Computed values

Calculations on holes in the valence band of Ca$_4$LuO$_{10}$B$_3$ [#8] with HSE06+SOC yield a Seebeck coefficient at 300 K (doping 1e+18 per cm³) of 703 μV/K, a Seebeck coefficient at 300 K (doping 1e+19 per cm³) of 505 μV/K, a Seebeck coefficient at 300 K (doping 1e+20 per cm³) of 309 μV/K and a Seebeck coefficient at 300 K (doping 1e+21 per cm³) of 127 μV/K.

Calculations on OsSe2 [C2/m] with r2SCAN+rVV10 yield a field gradient Vzz (Os) of 18.3 ×10²¹ V/m², a field gradient's asymmetry (Os) of 0.05, a quadrupole coupling size (Os) of 381 MHz and a highest NQR line (Os) of 190 MHz.

Calculations on In$_3$PtCa$_3$Ge$_2$ [#189] with r2SCAN yield a field gradient Vzz (Pt) of 9.05 ×10²¹ V/m² and a field gradient's asymmetry (Pt) of 0.00.

With r2SCAN, we obtain for the 193Ir Mössbauer effect in pyrochlore Ir$_2$In$_2$O$_7$ a quadrupole splitting (Ir) of -1.29 mm/s, a field gradient Vzz (Ir) of -8.37 ×10²¹ V/m² and a field gradient's asymmetry (Ir) of 0.00.

With r2SCAN+rVV10, we obtain for Ag$_2$BaSiSe$_4$ [#23] a rms displacement along one axis at 298 K (Ag) of 0.177 Å, a rms displacement along one axis at 298 K (Ba) of 0.118 Å, a rms displacement along one axis at 298 K (Si) of 0.102 Å and a rms displacement along one axis at 298 K (Se) of 0.115 Å.

Calculations on CrMoO4F [P4/nmm] with r2SCAN+SOC yield a magnetic anisotropy constant of -0.054 MJ/m³ and a magnetic anisotropy energy of -0.031 meV per magnetic atom.

Calculations on La2RuPt3Ge4 [P-4m2] with r2SCAN yield a field gradient Vzz (Ru) of -4.20 ×10²¹ V/m².

Calculations on Pt$_5$Pd$_4$ [#71] with r2SCAN+SOC yield a magnetic anisotropy constant of 0.90 MJ/m³, a magnetic anisotropy energy of 0.085 meV per magnetic atom, a magnetic anisotropy field of 9.0 T, a magnetic hardness parameter of 4.22 and a bound on the energy product of 13 kJ/m³.